{"compound": "polar orthorhombic HfO2", "space_group": "#29", "system": "Zr substitutional on Hf adjacent to the O self-interstitial, charge +1, spin 1/2, about C1 symmetry, nucleus: O with 1 O at 1.31 Å, 1 Hf at 2.14 Å and 1 Zr at 2.20 Å, part of the defect and with the most spin", "method": "r2SCAN on HSE06 geometries", "remark": "this charge is never the stable one; the electron may be partly the host's own; the sign means little, as η is near 1", "quadrupole coupling eQVzz/h of ¹⁷O [MHz]": -13.3}
{"compound": "α-Al2O3", "system": "Ga substitutional on Al adjacent to interstitial Cu, charge 0, spin 1/2, about C3 symmetry, nucleus: O with 4 Al at 1.81 to 1.99 Å, 4.33 Å from the atom with the most spin, mean of 3 alike", "method": "DD-PBE0 on HSE06 geometries", "remark": "this charge is never the stable one; the sign means little, as η is near 1", "quadrupole coupling eQVzz/h of ¹⁷O [MHz]": -2.26}
{"compound": "C-type Y2O3", "system": "Al substitutional on Y adjacent to a Ge substitutional on Y, charge 0, spin 1/2, on the Y site with 6 O at a mean 2.28 Å and the Y site with 6 O at a mean 2.28 Å, about C1 symmetry, nucleus: O with 3 Y at 2.16 to 2.23 Å, 2.63 Å from the atom with the most spin", "method": "r2SCAN on HSE06 geometries", "remark": "this charge is never the stable one", "quadrupole coupling eQVzz/h of ¹⁷O [MHz]": -2.06, "net spin on the atom (in its Voronoi cell) [electrons]": 0.076}
{"compound": "cassiterite (SnO2)", "system": "F substitutional on O adjacent to a N substitutional on O, charge +1, spin 1/2, about C2v symmetry, nucleus: O with 3 Sn at 2.07 Å, 2.94 Å from the atom with the most spin, mean of 4 alike", "method": "r2SCAN on HSE06 geometries", "quadrupole coupling eQVzz/h of ¹⁷O [MHz]": 6.12, "net spin on the atom (in its Voronoi cell) [electrons]": 0.008}
{"compound": "HfSiO4", "space_group": "I41/amd", "system": "B on Si's site next to Si on Hf's site, charge 0, spin 1/2, about C1 symmetry, nucleus: O with 1 Si at 1.59 Å and 1 Hf at 2.00 Å, 2.12 Å from the atom with the most spin", "method": "r2SCAN on HSE06 geometries", "remark": "a lower, rearranged state exists", "quadrupole coupling eQVzz/h of ¹⁷O [MHz]": 3.71, "net spin on the atom (in its Voronoi cell) [electrons]": 0.256}
{"compound": "monoclinic ZrO2", "space_group": "P21/c", "system": "Tc on Zr's site, charge +1, spin 1, about C1 symmetry, nucleus: O with 1 Tc at 1.92 Å and 2 Zr at 2.16 to 2.23 Å, 1.92 Å from the atom with the most spin", "method": "r2SCAN on HSE06 geometries", "quadrupole coupling eQVzz/h of ¹⁷O [MHz]": -3.90, "net spin on the atom (in its Voronoi cell) [electrons]": 0.083}
{"compound": "MgO", "system": "Na substitutional on Mg, charge 0, spin 1/2, about Cs symmetry, nucleus: O with 5 Mg at 2.02 to 2.12 Å and 1 Na at 2.21 Å, 3.09 Å from the atom with the most spin", "method": "r2SCAN on HSE06 geometries", "remark": "HSE06, which gave the structure, may spread the hole too far; its structure isn't quite that of the measured centre; the sign means little, as η is near 1", "quadrupole coupling eQVzz/h of ¹⁷O [MHz]": -1.43}
{"compound": "ordered Hf0.5Zr0.5O2", "space_group": "#7", "system": "C substitutional on O adjacent to a Mg substitutional on Hf, polar orthorhombic phase, Hf and Zr in alternate (001) planes, charge +1, spin 1/2, on the O site with 2 Hf and 1 Zr at a mean 2.11 Å, about C1 symmetry, nucleus: O with 1 Mg at 2.03 Å, 2 Zr at 2.15 to 2.17 Å and 1 Hf at 2.22 Å, 3.22 Å from the atom with the most spin", "method": "r2SCAN on HSE06 geometries", "remark": "this charge is never the stable one", "quadrupole coupling eQVzz/h of ¹⁷O [MHz]": 1.37, "net spin on the atom (in its Voronoi cell) [electrons]": 0.019}
{"compound": "β-Ga2O3", "space_group": "#12", "system": "Hf substitutional on Ga adjacent to a Zn substitutional on Ga, charge +1, spin 1/2, on the Ga site with 4 O at a mean 1.84 Å and the Ga site with 6 O at a mean 2.00 Å, about C1 symmetry, nucleus: O with 2 Ga at 1.90 to 2.02 Å and 1 Zn at 1.98 Å, with the most spin", "method": "r2SCAN on HSE06 geometries", "quadrupole coupling eQVzz/h of ¹⁷O [MHz]": -7.16, "net spin on the atom (in its Voronoi cell) [electrons]": 0.602}
{"compound": "anatase TiO2", "space_group": "#141", "system": "Y substitutional on Ti adjacent to interstitial H, charge +1, spin 1/2, about Cs symmetry, nucleus: O with 3 Ti at 1.92 to 2.00 Å, 2.67 Å from the atom with the most spin, mean of 2 alike", "method": "PBEsol on HSE06 geometries", "remark": "a lower, rearranged state exists; the sign means little, as η is near 1", "quadrupole coupling eQVzz/h of ¹⁷O [MHz]": 1.11}
{"compound": "ZrSiO4", "space_group": "I41/amd", "system": "Al on Si's site next to interstitial H, charge -1, spin 1/2, about C1 symmetry, nucleus: O with 1 Si at 1.61 Å and 2 Zr at 2.21 to 2.22 Å, 2.22 Å from the atom with the most spin", "method": "DFT-HSE06", "remark": "this charge is never the stable one; the sign means little, as η is near 1", "quadrupole coupling eQVzz/h of ¹⁷O [MHz]": -2.67, "field-gradient asymmetry η": 0.92}
{"compound": "alpha-quartz SiO2", "system": "N substitutional on O adjacent to a S substitutional on O, charge 0, spin 1/2, about C1 symmetry, nucleus: O with 2 Si at 1.60 to 1.61 Å, 5.37 Å from the atom with the most spin", "method": "r2SCAN on HSE06 geometries", "quadrupole coupling eQVzz/h of ¹⁷O [MHz]": -5.13, "net spin on the atom (in its Voronoi cell) [electrons]": 0.011}